NH2/H-terminated Si(100)-(2×1) (one of each per dimer, all NH2 on the same side of the dimer row), Mo(CO)6 adsorbed, 1.18 nm² cell / r²SCAN+rVV10 / shift in the slab cell's dipole moment caused by adsorption (positive end towards vacuum counted as positive): 0.00 e Å / ZPVE contribution to the adsorption energy: 0.02 eV / harmonic-limit adsorption entropy at 250 °C, 1 bar: -173 J/(mol K)
methyl-terminated amorphous SiO2 with residual OH (2.8 Si-CH3 and 1.4 OH per nm²), a model of SiOCH, bis(hexafluoroacetylacetonato)copper adsorbed, 2.90 nm² cell / r²SCAN+rVV10 (remark: one patch of a glass that a learned potential made; the slab may have a lower form) / shift in the slab cell's dipole moment caused by adsorption (positive end towards vacuum counted as positive): -0.11 e Å / ZPVE contribution to the adsorption energy: 0.02 eV / harmonic-limit adsorption entropy at 250 °C, 1 bar: -212 J/(mol K)
OH-covered wurtzite CoO(0001) (5.7 bridging OH/nm²) as a model for the native oxide on Co, trimethoxy(propyl)silane adsorbed, 1.40 nm² cell / r²SCAN+rVV10 (remark: includes a rearrangement of the surface) / shift in the slab cell's dipole moment caused by adsorption (positive end towards vacuum counted as positive): -0.03 e Å / ZPVE contribution to the adsorption energy: 0.10 eV / harmonic-limit adsorption entropy at 250 °C, 1 bar: -277 J/(mol K)
amorphous Al2O3 surface bearing 7.2 OH groups per nm², H2 adsorbed on a full inhibitor layer of (dimethylamino)dimethyl(octyl)silane (bound by SiMe2(nOct)(NMe2) + H* → SiC10H23* + C2H7N; 2.7 per nm²), 1.11 nm² cell / r²SCAN+rVV10 (remark: includes a surface proton's move; one patch of a glass that a learned potential made; the slab has a lower form) / shift in the slab cell's dipole moment caused by adsorption (positive end towards vacuum counted as positive): -0.03 e Å / ZPVE contribution to the adsorption energy: 0.10 eV / harmonic-limit adsorption entropy at 250 °C, 1 bar: -96 J/(mol K)
0.25 ML O(hcp)/Ru(0001) in the (2×2) phase, methoxo(methyl)bis(methylcyclopentadienyl)hafnium adsorbed, 1.01 nm² cell / r²SCAN+rVV10 (remark: crowded by its periodic images) / shift in the slab cell's dipole moment caused by adsorption (positive end towards vacuum counted as positive): 0.93 e Å / work-function shift on adsorption: -1.68 eV / ZPVE contribution to the adsorption energy: 0.00 eV / harmonic-limit adsorption entropy at 250 °C, 1 bar: -265 J/(mol K)
La2O3(0001) (hexagonal, hydroxylated, 10.0 OH/nm²), Mo(CO)6 adsorbed, 1.20 nm² cell / r²SCAN+rVV10 (remark: a lower, reacted state exists; the slab has a lower form; the surface has many forms, and lower ones may exist) / shift in the slab cell's dipole moment caused by adsorption (positive end towards vacuum counted as positive): -0.08 e Å / ZPVE contribution to the adsorption energy: 0.02 eV
TiN(111), with a full layer of O in the places of the next N, and H on one O in three, carrying the product of O-H* + CoCp(CO)2 → O-Co(CO)2* + CpH, H2 adsorbed, 0.93 nm² cell / r²SCAN+rVV10 (remark: includes a rearrangement of the surface; the precursor's own reaction is doubtful) / shift in the slab cell's dipole moment caused by adsorption (positive end towards vacuum counted as positive): -0.12 e Å / work-function shift on adsorption: 0.23 eV / ZPVE contribution to the adsorption energy: 0.14 eV / harmonic-limit adsorption entropy at 250 °C, 1 bar: -115 J/(mol K)